Cs2InCrI3Cl3 (Fmm2) was studied in PBEsol+DMFT, where its largest persistent d-electron local moment in the paramagnet equals 3.322 Bohr magnetons and its highest instantaneous on-site magnetic moment of the d electrons equals 3.493 Bohr magnetons.
zinc-blende germanium carbide (F-43m) was studied in LAK, where its computed VBM–CBM gap equals 2.39 eV.
A neutral I vacancy (next to 2 Zn) in CdZnI4 (P-4m2) (24-atom cell) was studied in r2SCAN+D3(BJ), where its average outward breathing displacement of the defect's nearest neighbours equals 1.115 Å and its max. displacement of host atoms equals 1.116 Å.
Au2BaS4Sn (I222) was studied in HSE06, where its volume equals 27.2 A^3/atom.
Within PBEsol, a neutral Ba-site vacancy in BaPPd (P-6m2) (24-atom host supercell) (remark: doubtful) is found to have an electronic density of states near the Fermi level (within about 0.4 eV) of 0.709 states/eV per atom.
The (10-10) surface of Zr2Ni4GaSb (P-3m1) (3.6 Å film) was studied in HSE06, where its computed VBM–CBM gap equals 0.00 eV.
Experiment gives undoped Sr2FeNbO6 (cubic double perovskite, Fm-3m) a band gap of 2.06 eV. A neutral Nb vacancy in Sr2FeNbO6 (P21/c) (40-atom cell) was studied in HSE06 (remark: not the ground state), where its computed largest energy gap near the Fermi level equals 1.394 eV, its computed energy gap between occupied and unoccupied states equals 0.000 eV, its total spin moment per cell equals 15 Bohr magnetons and its largest local magnetic moment (spin contribution) equals 3.995 Bohr magnetons.
The (110) face of Co2P2O7 (cobalt pyrophosphate) (C2/m) (film thickness 5.0 Å) was studied in HSE12, where its largest local magnetic moment (spin contribution) equals 2.702 Bohr magnetons.
the Rh2SiTi (100) surface (I4/mmm) (film thickness 3.9 Å) was studied in r2SCAN+SOC, where its E_vac − EF equals 4.12 eV.
Within r²SCAN, CdSTe3Zn3 (Pmm2) is found to have a volume of 27.7 A^3/atom.
Al substituting for Pd (site 2 of 2) in alpha-NbPd3 (1 out of 27) was studied in PBEsol, where its electronic density of states near the Fermi level (within about 0.4 eV) equals 0.536 states/eV per atom.
Within TM, Ni substituting for Pt (6-fold site) in Pt3Se4 (I4_1/amd) (1 out of 12) is found to have an electronic density of states near the Fermi level (within about 0.4 eV) of 0.380 states/eV per atom.
Ba3Bi4Sc2 (C2/m) was studied in r²SCAN, where its volume equals 39.8 A^3/atom.
Within r2SCAN+rVV10, Mo2CrS2Se4 (P3m1) (remark: not the ground state; doubtful) is found to have a computed energy gap between occupied and unoccupied states of 0.000 eV.
the Au2Mg3Zr (110) surface (Pmc2_1) (film thickness 4.0 Å) was studied in HSE06 (remark: doubtful), where its electronic density of states near the Fermi level (within about 0.2 eV) equals 0.701 states/eV per atom.
ZrTi3Co2Ge2 (Pm) was studied in r²SCAN, where its formation enthalpy equals -0.52 eV atom⁻¹.
Neutral interstitial Cl in Cl5Cs2IrO (Cmcm) (36-site supercell, all Δμ = 0 relative to the elemental phases) was studied in r²SCAN (remark: doubtful: it includes the strain energy of another functional's geometry), where its energy of formation equals 0.45 eV.
Cd substituting for Zn (4-fold site) in Y2AgZn3Ga4 (P-4m2) (1 in 12) was studied in r²SCAN, where its electronic density of states near the Fermi level (within about 0.4 eV) equals 0.325 states/eV per atom.
BaO6PbZr2 (R3) was studied in r2SCAN+rVV10 (remark: doubtful: it includes the strain energy of another functional's geometry), where its ΔE_mix vs. R-3 PbZrO3 and R-3 BaZrO3 equals -7.169 meV per atom.
A neutral S-site vacancy (site 4 of 4) in S4Se2TiZr2 (Cm) (36-site supercell, all Δμ = 0 relative to the elemental phases) was studied in LDA (remark: doubtful: it includes the strain energy of another functional's geometry), where its energy of formation equals 3.00 eV.
IrNdP (I4_1md) was studied in r²SCAN, where its magnetization M equals 1.04 Bohr magnetons per atom.
O substituting for Cl in double perovskite Cl6Cs2NaYb (1 out of 24) was studied in LDA, where its electronic density of states near the Fermi level (within about 0.4 eV) equals 1.694 states/eV per atom.
Within HSE06, Co8Ge4LiZn3 (I4/mmm) is found to have an electronic density of states near the Fermi level (within about 0.4 eV) of 0.234 states/eV per atom.
Cd substituting for Al (12-fold site) in CaRhAl5 (P4/mmm) (1 in 20) was studied in r²SCAN, where its electronic density of states near the Fermi level (within about 0.4 eV) equals 0.343 states/eV per atom.